Task: estimate the DFT-r2SCAN result for an O atom (bonded to 2 In and 2 Ga; to 1 In and 2 Ga without the defect; 2.95 Å from the defect) at interstitial H (charge -1; as a hydroxyl; nearest metals In at 2.6 Å, Ga at 2.8 Å, In at 2.9 Å, Ga at 3.0 Å and In at 3.1 Å) in amorphous indium gallium zinc oxide with an atomic ratio of In:Ga:Zn = 2:3:1 (remark: not checked against measurements; a learned potential made the glass; metals trap two of the electrons, and in HSE06 such forms are almost never as stable as charge +1; includes a lasting rearrangement of the glass; without the cell's charged background, about 0.2 eV higher per unit of positive charge; with the core hole its sign may differ).
Answer: initial-state O 1s binding-energy shift (relative to its element's mean in the defect-free film) 0.73 eV and initial-state O 1s binding-energy shift (relative to the same atom without the defect) 0.79 eV

Q: What does DFT-r2SCAN give for an O atom (bonded to 2 In and 2 Zn; 2.85 Å from the defect) (the higher in shift of 2 such) at an O vacancy with one H 2.4 Å away (charge -1; as H on metal; the missing O was bonded to 1 In and 2 Zn; the metals nearest to the vacant site are Zn at 1.5 Å, Zn at 1.6 Å, In at 2.4 Å, Zn at 2.8 Å and Zn at 2.9 Å) in amorphous indium gallium zinc oxide with an atomic ratio of In:Ga:Zn = 5:1:6 (remark: not checked against measurements; a learned potential made the glass; it may ionize in a larger cell; metals trap two of the electrons, and in HSE06 such forms are almost never as stable as charge +1; without the cell's charged background, about 0.2 eV higher per unit of positive charge; with the core hole its sign may differ)?
A: The initial-state O 1s binding-energy shift (relative to its element's mean in the defect-free film) is -0.15 eV and the initial-state O 1s binding-energy shift (relative to the same atom without the defect) is -0.19 eV.

Q: What does DFT-r2SCAN give for an O atom (bonded to 2 In and 1 Zn; 3.63 Å from the defect) at an O vacancy holding one H (charge +1; as H on metal; the missing O was bonded to 3 In; nearest metals In at 1.9 Å, In at 2.3 Å, In at 2.6 Å, Zn at 3.3 Å and Zn at 3.3 Å) in amorphous indium zinc oxide with an atomic In:Zn ratio of 1:1 (remark: not checked against measurements; a learned potential made the glass; includes a lasting rearrangement of the glass; without the cell's charged background, about 0.2 eV higher per unit of positive charge; with the core hole its sign may differ)?
A: The initial-state O 1s binding-energy shift (relative to its element's mean in the defect-free film) is 0.19 eV and the initial-state O 1s binding-energy shift (relative to the same atom without the defect) is 0.12 eV.

Q: What does DFT-r2SCAN give for an O atom (bonded to 3 In and 1 Ga; 3.21 Å from the defect) at an O vacancy holding one H (charge +1; as H on metal; the missing O was bonded to 3 In and 1 Zn; nearest metals In at 2.0 Å, Zn at 2.0 Å, In at 2.3 Å, In at 2.4 Å and Ga at 3.2 Å) in amorphous indium gallium zinc oxide with an atomic ratio of In:Ga:Zn = 2:1:1 (remark: not checked against measurements; a learned potential made the glass; without the cell's charged background, about 0.2 eV higher per unit of positive charge; with the core hole its sign may differ)?
A: The initial-state O 1s binding-energy shift (relative to its element's mean in the defect-free film) is 0.35 eV and the initial-state O 1s binding-energy shift (relative to the same atom without the defect) is 0.15 eV.

Q: What does DFT-r2SCAN give for an O atom (bonded to 2 In and 2 Zn; 3.43 Å from the defect) at an O vacancy (charge +2; the missing O was bonded to 1 In, 2 Ga and 1 Zn; nearest metals Zn at 2.4 Å, Ga at 2.5 Å, In at 2.8 Å, Ga at 2.9 Å and Ga at 3.5 Å) in amorphous In-Ga-Zn oxide (In:Ga:Zn = 3:2:1) (remark: not checked against measurements; a learned potential made the glass; without the cell's charged background, about 0.2 eV higher per unit of positive charge; with the core hole its sign may differ)?
A: The initial-state O 1s binding-energy shift (relative to its element's mean in the defect-free film) is -0.41 eV and the initial-state O 1s binding-energy shift (relative to the same atom without the defect) is 0.02 eV.

Q: What does DFT-r2SCAN give for an O atom (bonded to 3 In and 1 Zn; 2.94 Å from the defect) at an O vacancy (charge +2; the missing O was bonded to 3 In and 2 Zn; nearest metals In at 2.3 Å, Zn at 2.5 Å, In at 2.5 Å, Zn at 2.5 Å and In at 2.6 Å) in amorphous indium gallium zinc oxide with an atomic ratio of In:Ga:Zn = 4:1:1 (remark: not checked against measurements; a learned potential made the glass; includes a lasting rearrangement of the glass; without the cell's charged background, about 0.2 eV higher per unit of positive charge; with the core hole its sign may differ)?
A: The initial-state O 1s binding-energy shift (relative to its element's mean in the defect-free film) is 0.81 eV and the initial-state O 1s binding-energy shift (relative to the same atom without the defect) is 0.42 eV.

Task: estimate the DFT-r2SCAN result for an O atom (bonded to 2 Ga and 1 Zn; 3.82 Å from the defect) at an O vacancy holding two H (charge +2; as one H on metal and a hydroxyl; the missing O was bonded to 2 Ga and 1 Zn; nearest metals Ga at 1.7 Å, Zn at 2.0 Å, Ga at 2.5 Å, Zn at 2.9 Å and Ga at 3.1 Å) in amorphous gallium zinc oxide with an atomic Ga:Zn ratio of 2:1 (remark: not checked against measurements; a learned potential made the glass; includes a lasting rearrangement of the glass; without the cell's charged background, about 0.2 eV higher per unit of positive charge; with the core hole its sign may differ).
Answer: initial-state O 1s binding-energy shift (relative to its element's mean in the defect-free film) 0.24 eV and initial-state O 1s binding-energy shift (relative to the same atom without the defect) 0.00 eV

Q: What does DFT-r2SCAN give for an O atom (neighbours In at 2.07 Å (which has 5 O), In at 2.08 Å (5 O), In at 2.11 Å (5 O); 2.34 Å from the defect) at interstitial H (charge -1; as H on metal; nearest metals In at 1.8 Å, In at 2.1 Å, In at 2.3 Å, In at 2.8 Å and In at 3.5 Å) in amorphous indium gallium oxide with an atomic In:Ga ratio of 3:1 (remark: not checked against measurements; a learned potential made the glass; usually not the lowest form at this charge; without the cell's charged background, about 0.2 eV higher per unit of positive charge; with the core hole its sign may differ)?
A: The initial-state O 1s binding-energy shift (relative to its element's mean in the defect-free film) is -0.06 eV and the initial-state O 1s binding-energy shift (relative to the same atom without the defect) is -0.56 eV.

Task: estimate the DFT-r2SCAN result for an O atom (bonded to 1 Ga and 3 Zn; 3.05 Å from the defect) at an O vacancy holding one H (charge +1; as H on metal; the missing O was bonded to 1 In and 3 Zn; nearest metals Zn at 1.8 Å, Zn at 1.8 Å, Zn at 2.0 Å, In at 2.4 Å and Ga at 3.6 Å) in amorphous indium gallium zinc oxide with an atomic ratio of In:Ga:Zn = 1:1:4 (remark: not checked against measurements; a learned potential made the glass; without the cell's charged background, about 0.2 eV higher per unit of positive charge; with the core hole its sign may differ).
Answer: initial-state O 1s binding-energy shift (relative to its element's mean in the defect-free film) 0.38 eV and initial-state O 1s binding-energy shift (relative to the same atom without the defect) 0.06 eV

Q: What does DFT-r2SCAN give for an O atom (bonded to 1 Ga and 2 Zn; 2.60 Å from the defect) at an O vacancy holding one H (charge -1; as H on metal; the missing O was bonded to 2 Ga and 2 Zn; nearest metals Zn at 1.8 Å, Zn at 2.2 Å, Ga at 2.7 Å, Ga at 3.1 Å and Ga at 3.4 Å) in amorphous indium gallium zinc oxide with an atomic ratio of In:Ga:Zn = 1:3:6 (remark: not checked against measurements; a learned potential made the glass; it may ionize in a larger cell; metals trap two of the electrons, and in HSE06 such forms are almost never as stable as charge +1; without the cell's charged background, about 0.2 eV higher per unit of positive charge; with the core hole its sign may differ)?
A: The initial-state O 1s binding-energy shift (relative to its element's mean in the defect-free film) is -0.21 eV and the initial-state O 1s binding-energy shift (relative to the same atom without the defect) is 0.17 eV.

Task: estimate the DFT-r2SCAN result for an O atom (bonded to 2 In and 2 Zn; 2.87 Å from the defect) at an O vacancy with one H 3.5 Å away (charge -1; as H on metal; the missing O was bonded to 3 In and 1 Zn; the metals nearest to the vacant site are In at 1.9 Å, In at 2.2 Å, In at 2.2 Å, In at 2.4 Å and Zn at 2.9 Å) in amorphous indium gallium zinc oxide with an atomic ratio of In:Ga:Zn = 4:2:3 (remark: not checked against measurements; a learned potential made the glass; it may ionize in a larger cell; metals trap two of the electrons, and in HSE06 such forms are almost never as stable as charge +1; without the cell's charged background, about 0.2 eV higher per unit of positive charge; with the core hole its sign may differ).
Answer: initial-state O 1s binding-energy shift (relative to its element's mean in the defect-free film) -0.42 eV and initial-state O 1s binding-energy shift (relative to the same atom without the defect) -0.15 eV

Task: estimate the DFT-r2SCAN result for an O atom (bonded to 1 In, 1 Ga and 2 Zn; 2.90 Å from the defect) at interstitial H (charge -1; as H on metal; nearest metals Zn at 1.6 Å, Zn at 1.7 Å, Ga at 2.5 Å, Zn at 2.5 Å and Ga at 3.0 Å) in amorphous indium gallium zinc oxide with an atomic ratio of In:Ga:Zn = 2:1:3 (remark: not checked against measurements; a learned potential made the glass; usually not the lowest form at this charge; without the cell's charged background, about 0.2 eV higher per unit of positive charge; with the core hole its sign may differ).
Answer: initial-state O 1s binding-energy shift (relative to its element's mean in the defect-free film) 1.05 eV and initial-state O 1s binding-energy shift (relative to the same atom without the defect) 0.34 eV

Task: estimate the DFT-r2SCAN result for an O atom (bonded to 3 Ga; 3.94 Å from the defect) at an O vacancy holding two H (charge 0; as two H on metals; the missing O was bonded to 3 Ga; nearest metals Ga at 1.7 Å, Ga at 1.9 Å, Ga at 2.0 Å, Ga at 3.2 Å and Zn at 3.2 Å) in amorphous gallium zinc oxide with an atomic Ga:Zn ratio of 5:1 (remark: not checked against measurements; a learned potential made the glass; includes a lasting rearrangement of the glass; with the core hole its sign may differ).
Answer: initial-state O 1s binding-energy shift (relative to its element's mean in the defect-free film) 0.21 eV and initial-state O 1s binding-energy shift (relative to the same atom without the defect) -0.14 eV

Task: estimate the DFT-r2SCAN result for an O atom (bonded to 3 In and 1 Ga; to 2 In and 1 Ga without the defect; 3.78 Å from the defect) at interstitial H (charge -1; as a hydroxyl; nearest metals Ga at 2.4 Å, In at 2.5 Å, In at 2.6 Å, Ga at 2.6 Å and Ga at 2.8 Å) in amorphous indium gallium oxide with an atomic In:Ga ratio of 1:1 (remark: not checked against measurements; a learned potential made the glass; it may ionize in a larger cell; metals trap two of the electrons, and in HSE06 such forms are almost never as stable as charge +1; includes a lasting rearrangement of the glass; without the cell's charged background, about 0.2 eV higher per unit of positive charge; with the core hole its sign may differ).
Answer: initial-state O 1s binding-energy shift (relative to its element's mean in the defect-free film) -0.05 eV and initial-state O 1s binding-energy shift (relative to the same atom without the defect) 0.07 eV

Task: estimate the DFT-r2SCAN result for an O atom (bonded to 1 In and 2 Ga; 2.60 Å from the defect) at interstitial H (charge +1; as a hydroxyl; nearest metals Ga at 2.2 Å, Ga at 2.5 Å, In at 2.7 Å, In at 2.8 Å and Ga at 2.8 Å) in amorphous In-Ga oxide (In:Ga = 2:1) (remark: not checked against measurements; a learned potential made the glass; without the cell's charged background, about 0.2 eV higher per unit of positive charge; with the core hole its sign may differ).
Answer: initial-state O 1s binding-energy shift (relative to its element's mean in the defect-free film) -0.50 eV and initial-state O 1s binding-energy shift (relative to the same atom without the defect) 0.15 eV

Q: What does DFT-r2SCAN give for an O atom (bonded to 2 In and 1 Ga; 3.40 Å from the defect) at an O vacancy holding one H (charge +1; as H on metal; the missing O was bonded to 2 Ga and 1 Zn; nearest metals Ga at 1.9 Å, Ga at 1.9 Å, Zn at 2.3 Å, Zn at 3.6 Å and Zn at 3.7 Å) in amorphous indium gallium zinc oxide with an atomic ratio of In:Ga:Zn = 1:4:1 (remark: not checked against measurements; a learned potential made the glass; without the cell's charged background, about 0.2 eV higher per unit of positive charge; with the core hole its sign may differ)?
A: The initial-state O 1s binding-energy shift (relative to its element's mean in the defect-free film) is 0.35 eV and the initial-state O 1s binding-energy shift (relative to the same atom without the defect) is 0.12 eV.

Task: estimate the DFT-r2SCAN result for an O atom (bonded to 1 Ga and 3 Zn; 2.52 Å from the defect) at an O vacancy (charge +2; the missing O was bonded to 1 Ga and 3 Zn; nearest metals Ga at 2.1 Å, Zn at 2.2 Å, Zn at 2.3 Å, Zn at 2.4 Å and Zn at 3.7 Å) in amorphous Ga-Zn oxide (Ga:Zn = 1:1) (remark: not checked against measurements; a learned potential made the glass; without the cell's charged background, about 0.2 eV higher per unit of positive charge; with the core hole its sign may differ).
Answer: initial-state O 1s binding-energy shift (relative to its element's mean in the defect-free film) 1.32 eV and initial-state O 1s binding-energy shift (relative to the same atom without the defect) 1.23 eV

Task: estimate the DFT-r2SCAN result for an O atom (bonded to 4 Zn; 2.94 Å from the defect) at an O vacancy holding one H (charge +1; as H on metal; the missing O was bonded to 1 Ga and 3 Zn; nearest metals Zn at 1.7 Å, Zn at 2.1 Å, Zn at 2.2 Å, Ga at 3.0 Å and Zn at 3.4 Å) in amorphous Ga-Zn oxide (Ga:Zn = 1:5) (remark: not checked against measurements; a learned potential made the glass; without the cell's charged background, about 0.2 eV higher per unit of positive charge; with the core hole its sign may differ).
Answer: initial-state O 1s binding-energy shift (relative to its element's mean in the defect-free film) -0.33 eV and initial-state O 1s binding-energy shift (relative to the same atom without the defect) 0.11 eV

Task: estimate the DFT-r2SCAN result for an O atom (bonded to 4 In; 3.35 Å from the defect) at an O vacancy holding two H (charge +2; as one H on metal and a hydroxyl; the missing O was bonded to 1 In and 3 Zn; nearest metals Zn at 1.7 Å, In at 1.9 Å, Zn at 2.2 Å, Zn at 2.7 Å and In at 3.3 Å) in amorphous indium zinc oxide with an atomic In:Zn ratio of 1:2 (remark: not checked against measurements; a learned potential made the glass; without the cell's charged background, about 0.2 eV higher per unit of positive charge; with the core hole its sign may differ).
Answer: initial-state O 1s binding-energy shift (relative to its element's mean in the defect-free film) 0.20 eV and initial-state O 1s binding-energy shift (relative to the same atom without the defect) -0.02 eV

Q: What does DFT-r2SCAN give for an O atom (bonded to 1 In, 1 Ga and 1 Zn; 3.65 Å from the defect) at an O vacancy holding one H (charge -1; as H on metal; the missing O was bonded to 2 Ga and 1 Zn; nearest metals Ga at 1.4 Å, Zn at 1.9 Å, Ga at 2.3 Å, Ga at 3.0 Å and Zn at 3.4 Å) in amorphous-phase InGaZnO4 (remark: not checked against measurements; a learned potential made the glass; it may ionize in a larger cell; metals trap two of the electrons, and in HSE06 such forms are almost never as stable as charge +1; without the cell's charged background, about 0.2 eV higher per unit of positive charge; with the core hole its sign may differ)?
A: The initial-state O 1s binding-energy shift (relative to its element's mean in the defect-free film) is -0.30 eV and the initial-state O 1s binding-energy shift (relative to the same atom without the defect) is -0.12 eV.

Task: estimate the DFT-r2SCAN result for an O atom (bonded to 4 In; 3.08 Å from the defect) at interstitial H (charge -1; as a hydroxyl; nearest metals Zn at 2.5 Å, In at 2.6 Å, In at 2.9 Å, In at 2.9 Å and In at 3.0 Å) in amorphous indium zinc oxide with an atomic In:Zn ratio of 5:1 (remark: not checked against measurements; a learned potential made the glass; it may ionize in a larger cell; metals trap two of the electrons, and in HSE06 such forms are almost never as stable as charge +1; without the cell's charged background, about 0.2 eV higher per unit of positive charge; with the core hole its sign may differ).
Answer: initial-state O 1s binding-energy shift (relative to its element's mean in the defect-free film) 0.28 eV and initial-state O 1s binding-energy shift (relative to the same atom without the defect) -0.01 eV

Task: estimate the DFT-r2SCAN result for an O atom (bonded to 1 In and 2 Ga; 3.89 Å from the defect) at interstitial H (charge -1; as a hydroxyl; nearest metals Ga at 2.5 Å, In at 2.7 Å, Ga at 3.1 Å, In at 3.2 Å and Ga at 3.2 Å) in amorphous indium gallium oxide with an atomic In:Ga ratio of 1:2 (remark: not checked against measurements; a learned potential made the glass; the structure isn't a minimum in HSE06; metals trap two of the electrons, and in HSE06 such forms are almost never as stable as charge +1; includes a lasting rearrangement of the glass; without the cell's charged background, about 0.2 eV higher per unit of positive charge; with the core hole its sign may differ).
Answer: initial-state O 1s binding-energy shift (relative to its element's mean in the defect-free film) -0.53 eV and initial-state O 1s binding-energy shift (relative to the same atom without the defect) -0.30 eV

Q: What does DFT-r2SCAN give for an O atom (of a hydroxyl; neighbours Ga at 1.91 Å (which has 4 O), Zn at 1.96 Å (3 O), Zn at 2.18 Å (5 O); H at 1.008 Å; 1.01 Å from the defect) at an O vacancy holding two H (charge +2; as one H on metal and a hydroxyl; the missing O was bonded to 1 Ga and 3 Zn; nearest metals Zn at 1.7 Å, Zn at 2.0 Å, Zn at 2.9 Å, Ga at 3.0 Å and Zn at 3.1 Å) in amorphous gallium zinc oxide with an atomic Ga:Zn ratio of 1:2 (remark: not checked against measurements; a learned potential made the glass; includes a lasting rearrangement of the glass; without the cell's charged background, about 0.2 eV higher per unit of positive charge; with the core hole its sign may differ)?
A: The initial-state O 1s binding-energy shift (relative to its element's mean in the defect-free film) is 0.88 eV and the initial-state O 1s binding-energy shift (relative to the same atom without the defect) is 1.44 eV.

Q: What does DFT-r2SCAN give for an O atom (neighbours Ga at 1.86 Å (which has 5 O), Ga at 1.88 Å (4 O), Ga at 2.01 Å (4 O); 2.1 Å from the defect) at an O vacancy (charge +2; the missing O was bonded to 3 Ga; nearest metals Ga at 1.9 Å, Ga at 2.2 Å, Ga at 2.9 Å, Ga at 3.0 Å and Ga at 3.2 Å) in amorphous-phase Ga2O3 (remark: not checked against measurements; a learned potential made the glass; includes a lasting rearrangement of the glass; without the cell's charged background, about 0.2 eV higher per unit of positive charge; with the core hole its sign may differ)?
A: The initial-state O 1s binding-energy shift (relative to its element's mean in the defect-free film) is 0.80 eV and the initial-state O 1s binding-energy shift (relative to the same atom without the defect) is 0.97 eV.